According to HSE06, ordered Mo$_{0.5}$W$_{0.5}$Ir$_{3}$Ge$_{4}$ (space group #146) (16 GPa) has a density of states within about 0.4 eV of the Fermi energy of 0.365 states/eV per atom.
According to optB86b-vdW, Li$_{7}$Mn$_{5}$O$_{12}$ (space group #10) has a density of states within about 0.4 eV of the Fermi energy of 0.286 states/eV per atom, a spin polarization around the Fermi energy of -98.61 % and a maximum local spin moment of 2.330 μ_B.
At the MS-PBEl level, La$_{3}$Cr$_{2}$N$_{6}$ (space group #139) (spin-paired calculation) shows a density of states within about 0.4 eV of the Fermi energy of 0.658 states/eV per atom.
According to PBEsol, Mg$_{4}$NiRhRu$_{2}$Sb$_{4}$ (space group #23) has a density of states within about 0.4 eV of the Fermi energy of 0.543 states/eV per atom.
According to PBEsol, CrGa (space group #221) (uniaxial [111] strain of +1.6%, laterally clamped) has a density of states within about 0.4 eV of the Fermi energy of 0.877 states/eV per atom, a maximum local spin moment of 2.644 μ_B, a strain energy per atom of 1.855 meV per atom and a stress along the uniaxial loading direction (positive for tension) of 3.079 GPa.
At the TM level, Mn$_{2}$RuGa (space group #123) (4 GPa) shows a density of states within about 0.4 eV of the Fermi energy of 0.626 states/eV per atom and a maximum local spin moment of 3.133 μ_B.
According to SCAN, Ti$_{2}$Ir$_{3}$Ru$_{3}$ (space group #164) has a density of states within about 0.4 eV of the Fermi energy of 0.949 states/eV per atom.
According to PBEsol, AgSn2Sb (space group Imma) (remark: doubtful) has a density of states within about 0.4 eV of the Fermi energy of 0.472 states/eV per atom and a ΔE relative to the R-3m configuration of 31.92 meV per atom.
According to PBEsol, Ru$_{3}$Ir (space group #156) ((0001) biaxial strain, ε = -2.4%) has a density of states within about 0.4 eV of the Fermi energy of 0.799 states/eV per atom, a strain energy per atom of 41.75 meV per atom and a mean biaxial stress (tension positive) of -21.32 GPa.
At the rMS-RPBEl level, Sc8Au6CdIn (space group C2/m) shows a density of states within about 0.4 eV of the Fermi energy of 0.716 states/eV per atom.
According to SOGGA, Mg$_{2}$CrN$_{3}$ (space group #15) has a density of states within about 0.4 eV of the Fermi energy of 0.305 states/eV per atom, a spin polarization around the Fermi energy of 91.87 % and a maximum local spin moment of 1.081 μ_B.
At the r²SCAN level, monoclinic Pt₄CoRhCu₈ (space group P2/m, #10) shows a density of states within about 0.4 eV of the Fermi energy of 0.478 states/eV per atom, a spin polarization around the Fermi energy of -21.62 % and a maximum local spin moment of 2.067 μ_B.